Calculated properties

Within RPBE//rev-vdW-DF2, the TaSi2(10-12) surface reaction SiI2* → SiI* + I* (Si-terminated slab, 15.7 at./nm² of preadsorbed Si) (in-plane cell area 1.53 nm²) (remark: the barrier may be too high, as the path starts above the reactants' lowest state; counts from the reactant's rearranged layer; the top may be too high, as its layer is in a higher form than the reactant's; the layer is metastable; the clean surface's value is doubtful) is found to have an energy of the transition state less that on the clean surface, both relative to the gas of 0.24 eV.
AlH(CH3)2* scission to Al(CH3)2* + H* on Al-terminated RuAl (100) precovered by 2.5 C5H4Et (EtCp) nm⁻² (in-plane cell area 1.61 nm²) was studied in r²SCAN+rVV10//rev-vdW-DF2 (remark: the same calculation in rev-vdW-DF2 missed its lab check on clean surfaces' barriers; the layer rearranges into a higher form than its reference, and a lower one may exist; the search may have missed a lower arrangement of the layer; the clean surface's cell may differ in width), where its energy of the transition state less that on the clean surface, both relative to the gas equals 1.03 eV.
Within r²SCAN+rVV10//rev-vdW-DF2, the reaction Ni(CH2CHCH2)2* → Ni(CH2CHCH2)(CH2CHCH)* + H* on Ni-terminated δ-Ni2Si(100) (axes b < a < c) precovered with 4.8 I per nm² (1.05 nm² cell) (remark: the same calculation in rev-vdW-DF2 missed its lab check on clean surfaces' barriers; it binds differently on the clean surface) is found to have an energy of the transition state less that on the clean surface, both relative to the gas of 2.15 eV.
the reaction Rh(CH2CHCH2)(CO)2* → Rh(CO)2* + CH2CHCH2* on Rh(211) precovered with 11.2 H per nm² (1.07 nm² cell) was studied in r²SCAN+rVV10//rev-vdW-DF2 (remark: the same calculation in rev-vdW-DF2 missed its lab check on clean surfaces' barriers; the slab's lower magnetic state isn't used; it binds differently on the clean surface; the clean surface's value is doubtful), where its energy of the transition state less that on the clean surface, both relative to the gas equals 1.40 eV.
Within r²SCAN+rVV10//rev-vdW-DF2, the reaction Ru(PF3)2* → Ru(PF3)* + PF3* on Ru/Si-terminated CsCl-type RuSi(110) precovered with 6.2 P per nm² (in-plane cell area 0.97 nm²) (remark: the same calculation in rev-vdW-DF2 missed its lab check on clean surfaces' barriers; the surface itself rearranges; the layer rearranges into a higher form than its reference, and a lower one may exist; the clean surface was searched harder than the layer; the clean surface's value is doubtful) is found to have an energy of the transition state less that on the clean surface, both relative to the gas of -0.18 eV.
Si2Cl6* → 2 SiCl3* on Nb-precovered, Si-terminated NbSi2(10-12) (16.9 Nb nm⁻²) (in-plane cell area 1.53 nm²) was studied in rev-vdW-DF2 (remark: this method missed its lab check on clean surfaces' barriers; the surface itself rearranges; the layer rearranges into a lower form than its reference; the layer is metastable; the clean surface's value is doubtful; only an estimate, as no saddle converged; a reactant or product has no intact minimum), where its energy of the transition state less that on the clean surface, both relative to the gas equals -1.68 eV.
Within RPBE//rev-vdW-DF2, the SiHCl3* → SiHCl2* + Cl* elementary reaction on Si-terminated IrSi ((011) facet, axes b < a < c) with an F precoverage of 5.1 per nm² (in-plane cell area 1.57 nm²) (remark: the saddle has no imaginary mode on a rigid slab; the clean surface's value is doubtful; the saddle is mainly another motion than the bond's breaking; it binds differently on the clean surface) is found to have an energy of the transition state less that on the clean surface, both relative to the gas of 1.63 eV.
Within RPBE//rev-vdW-DF2, the reaction SiH3Cl* → SiH2Cl* + H* on Ni/Si-terminated NiSi(111) with 1.9 dmap (1-dimethylamino-2-propoxide) per nm² preadsorbed (1.54 nm² cell, dmap: 1-dimethylamino-2-propoxide) (remark: the layer has a lower arrangement that the search missed; it binds differently on the clean surface; the clean surface's cell may differ in width; the clean surface's value is doubtful) is found to have an energy of the transition state less that on the clean surface, both relative to the gas of 0.13 eV.
the loss of one O atom from adsorbed N2O to the Ru(0001) surface, leaving N2* and O*, at a CH2CHCHCH2 precoverage of 2.0 per nm² (in-plane cell area 1.02 nm²) was studied in r²SCAN+rVV10//rev-vdW-DF2 (remark: the same calculation in rev-vdW-DF2 missed its lab check on clean surfaces' barriers; the clean surface's value is doubtful), where its energy of the transition state less that on the clean surface, both relative to the gas equals -0.02 eV.
the reaction Ir(CH2CHCHCH2)(Cp)* → Ir(CH2CHCHCH2)* + (Cp)* on Ir(211) precovered with 1.6 (Cp) per nm² (in-plane cell area 1.82 nm²) was studied in RPBE//rev-vdW-DF2 (remark: the barrier may be too high, as the path starts above the reactants' lowest state; the clean surface was searched harder than the layer; DFT didn't follow the whole path; the clean surface's value is doubtful; it binds differently on the clean surface), where its energy of the transition state less that on the clean surface, both relative to the gas equals 2.86 eV.
Within RPBE//rev-vdW-DF2, HCl* decomposition into Cl* + H* on aluminum/rhodium-terminated RhAl(110) with 6.9 Cl per nm² already adsorbed (in-plane cell area 1.01 nm²) (remark: the clean surface's value is doubtful) is found to have an energy of the transition state less that on the clean surface, both relative to the gas of 0.31 eV.
Within optB88-vdW//rev-vdW-DF2, the surface reaction MoO2I2(ads) + Si(ads) → MoO2I(ads) + SiI(ads) on Mo(110) bearing 10.7 preadsorbed Si per nm² (in-plane cell area 1.12 nm²) (remark: the same calculation in rev-vdW-DF2 missed its lab check on clean surfaces' barriers; a lower path, on which other bonds change too, may exist; only an estimate, as no saddle converged; a reactant or product has no intact minimum; further bonds break past the saddle) is found to have an energy of the transition state less that on the clean surface, both relative to the gas of 2.77 eV.
AlCl3* → AlCl2* + Cl* on the Al-terminated Al3Ta(110) surface with 8.6 CH3O/nm² preadsorbed (in-plane cell area 1.4 nm²) was studied in rev-vdW-DF2 (remark: this method missed its lab check on clean surfaces' barriers; the saddle has no imaginary mode on a rigid slab; the surface itself rearranges; counts from the reactant's rearranged layer; the top may be too high, as its layer is in a higher form than the reactant's; it binds differently on the clean surface), where its energy of the transition state less that on the clean surface, both relative to the gas equals 2.77 eV.
the reaction Si3H8* → SiH3SiH2* + SiH3* on Si-terminated CoSi2(111) precovered with 0.7 iPr-dad per nm² (1.49 nm² cell, iPr-dad: 1,4-diisopropyl-1,4-diazabutadiene) was studied in r²SCAN+rVV10//rev-vdW-DF2 (remark: the same calculation in rev-vdW-DF2 missed its lab check on clean surfaces' barriers; the clean surface's cell may differ in width), where its energy of the transition state less that on the clean surface, both relative to the gas equals -0.09 eV.
H transfer to the surface (SiH2I2* → SiHI2* + H*) on the Si-terminated (112) slab of tetragonal MoSi2 with a preadsorbed Cl layer of 8.1 atoms nm⁻² (in-plane cell area 1.24 nm²) was studied in RPBE//rev-vdW-DF2 (remark: the layer has a lower arrangement that the search missed; the surface itself rearranges; the layer rearranges into a higher form than its reference, and a lower one may exist; may include a further rebuilding of the surface; the clean surface was searched harder than the layer; it binds differently on the clean surface), where its energy of the transition state less that on the clean surface, both relative to the gas equals 2.84 eV.
Within RPBE//rev-vdW-DF2, the Al(CH3CH(CH2)CH3)3* → Al(CH3CH(CH2)CH3)2* + CH3CH(CH2)CH3* step on NiAl(110) with mixed Al/Ni termination and a preadsorbed Cl layer of 6.1 atoms nm⁻² (in-plane cell area 1.64 nm²) (remark: the saddle has no imaginary mode on a rigid slab; the layer rearranges into a higher form than its reference, and a lower one may exist; the search may have missed a lower arrangement of the layer; the saddle is mainly another motion than the bond's breaking; it binds differently on the clean surface) is found to have an energy of the transition state less that on the clean surface, both relative to the gas of 0.90 eV.